DFT results

the product complex of the gas-phase protolysis Cu(dmap)2 + HCl → Cu(dmap)Cl + Hdmap (doublet; Hdmap: 1-dimethylamino-2-propanol, dmap: 1-dimethylamino-2-propoxide) was studied in ωB97X-D3(BJ), where its S_rel (298 K, 1 bar, separated reactants as zero) equals -143.5 J/(mol K), its Hirshfeld charge of the first reactant fragment equals 0.28 e and its net spin population (α − β) on the first reactant moiety equals 0.94.
Antimony replacing aluminum in B3 AlAs (charge state +2) was studied in HSE06 (remark: from a small supercell, whose images affect the defect strongly), where its Sb–As distance to the 4 nearest As neighbors equals 2.60 Å and its k_stretch(Sb–As) for the 4 nearest As atoms equals 6.6 eV/Å².